First-principles data

compound & space group & system & method & remark & result \\
\hline
Cr$_{2}$WHfN$_{4}$ & No. 156 & -2% biaxial strain in the (0001) plane & PBE & doubtful & average DOS within approximately ±0.4 eV of the Fermi level 0.496 states/eV per atom \\
Co$_{2}$ZrSi$_{2}$ & No. 139 & -1.5% uniaxial strain along [110] & PBEsol & - & calculated E$_{g}$ 0.00 eV \\
ordered Na$_{0.5}$Li$_{0.5}$NbSe$_{3}$ & No. 155 & at 3 GPa & PBE & - & average DOS within approximately ±0.2 eV of the Fermi level 0.197 states/eV per atom \\
ordered W$_{0.5}$Mo$_{0.5}$S$_{1.5}$Se$_{0.5}$ & No. 8 & - & r2SCAN+D3(BJ) & - & average volume per atom 18.6 A^3/atom \\
LuMn$_{4}$Al$_{8}$ & No. 139 & +1.2% shear strain between [110] and [001] & PET-MAD-S 1.6 (machine-learned potential) & - & strain energy 0.360 meV atom⁻¹; shear component of the stress tensor 0.696 GPa \\
CuTlO$_{2}$ & No. 166 & at 6 GPa & PBE & - & average volume per atom 13.4 A^3/atom \\
Mg$_{3}$Mn$_{9}$O$_{16}$ & No. 5 & - & PBE+U & - & enthalpy of formation -2.27 eV/atom \\
PaCl$_{4}$ & No. 141 & - & LDA & - & maximum site-projected spin moment 0.981 Bohr magnetons \\